With isotropic Eliashberg theory in r²SCAN, we obtain for WH2 (space group Fm-3m, cubic) a superconducting temperature by isotropic Eliashberg theory of 12.1 K.